[r²SCAN with a full core hole] In-Ga-O in the amorphous phase (In:Ga at. ratio 1:5), O atom (of a hydroxyl; neighbours Ga at 2.07 Å (which has 5 O), In at 2.24 Å (6 O), In at 2.26 Å (6 O); H at 0.978 Å; 0.98 Å from the defect) at interstitial H (charge +1; as a hydroxyl; nearest metals In at 2.4 Å, Ga at 2.5 Å, In at 2.6 Å, Ga at 3.0 Å and Ga at 3.4 Å) (remark: such values missed their lab check; a learned potential made the glass): defect-induced shift of the same atom's O K-edge onset = 1.79 eV, O K-edge XAS spectral centroid relative to that of the same atom in the absence of the defect = 0.76 eV
[r²SCAN with a full core hole] glassy In₂O₃, O atom (of a hydroxyl; neighbours In at 2.19 Å (which has 5 O), In at 2.31 Å (6 O), In at 2.47 Å (5 O); H at 0.974 Å; 0.97 Å from the defect) at interstitial H (charge +1; as a hydroxyl; nearest metals In at 2.6 Å, In at 2.7 Å, In at 3.1 Å, In at 3.3 Å and In at 3.4 Å) (remark: such values missed their lab check; a learned potential made the glass; includes a lasting rearrangement of the glass): defect-induced shift of the same atom's O K-edge onset = 2.31 eV, O K-edge XAS spectral centroid relative to that of the same atom in the absence of the defect = 0.91 eV